polar Pca2₁ phase of Hf0.5Zr0.5O2 with 3.12 cat.% Ca and compensating vacancies on 1.56% of O sites, zero stress, single Zr16Hf15CaO63 SQS, homogeneous polarization switching via Pbcm, O ions crossing the cation planes by r²SCAN+rVV10 -> volume per cation at the transition state 32.90 Å^3, calculated band gap (at the transition state) 3.76 eV
monoclinic Ga2O3, vacancy–vacancy complex (V_O–V_O), at O sites with 3 Ga neighbors (average 1.91 Å) and 4 Ga neighbors (average 2.01 Å), spin moment 1 μB in the +3 charge state and 0 μB in the +2 charge state, with the +2 charge state in a metastable structure by HISS (remark: one charge is never the lowest (negative U); the pair isn't bound at some charges; such values missed their lab check) -> emission FWHM at 0 K for electron capture in charge state +3 0.47 eV
diamond (C), nitrogen–boron complex (N_C–B_C), energetically preferred configuration in each charge state by DFT-HSE06 -> minimum principal component of the elastic dipole tensor for q = 0 (positive = expansive) 2.7 eV, intermediate eigenvalue of the elastic dipole tensor in charge state 0 (positive for lattice expansion) 3.3 eV, largest eigenvalue of the defect force-dipole tensor at charge 0 (positive when the defect expands the lattice) 3.3 eV
Al/F co-doped o-HfO2 (nonpolar Pbcn, Al on 3.12% of cation sites, F on 1.56% of anion sites), σ = 0, single SQS configuration, Hf31AlO63F by DFT-r2SCAN (remark: not checked against measurements) -> smallest pseudocubic lattice constant 4.895 Å, intermediate pseudocubic lattice parameter 5.206 Å, longest pseudocubic lattice constant 5.724 Å
gaseous GeH3(hmds), hmds: bis(trimethylsilyl)amido by PBE0-D3(BJ) -> dipole moment of the molecule, μ 0.21 D, E_HOMO -6.82 eV, calculated HOMO–LUMO gap 6.48 eV, zero-point vibrational correction 663.7 kJ/mol, S°(298 K) 568 J/(mol K), strongest IR band position (harmonic) 986 cm-1
CdF(g) + e⁻ → Cd(g) + F⁻(g) by ωB97M-V//ωB97X-D3(BJ) (remark: not checked against measurements) -> thermochemical threshold at 0 K -0.74 eV
C in place of one Si atom in the top plane of the Ru/Si-terminated CsCl-type RuSi(110) surface, C displaced from the lattice site after relaxation by r²SCAN+rVV10 on rescaled rev-vdW-DF2 geometries (remark: the same calculation in rev-vdW-DF2 missed its lab check on pure metals) -> ΔE_sub for C replacing Si, with μ(C) = E(CH4, gas) − 2 E(H2, gas) and μ(Si) = E(solid Si) per atom 4.48 eV, seg. energy (ref. like site at depth 4.2 Å, negative favors this site) 0.13 eV
gas-phase ion-pair formation e⁻ + Zn(CH2tBu)Cl → Zn(CH2tBu)⁺ + Cl⁻ + e⁻ by ωB97M-V//ωB97X-D3(BJ) (remark: not checked against measurements) -> thermochemical threshold at 0 K 7.85 eV